{"formula": "ruthenium", "sg": "P63/mmc, hexagonal", "case": "F-N complex (off-center substitutional F at the Ru site, interstitial N), pair at 3.54 Å in a cell of 96 lattice sites, no bridging host atoms, 3 Ru in the first shell of F, 6 in that of N", "xc": "RPBE on rescaled r2SCAN geometries", "remark": "not checked against measurements; may include binding to the vacancy beside F; the interaction reaches far, so further shells and periodic images may matter", "binding energy Eb (positive values indicate an attractive interaction) [eV]": 0.357}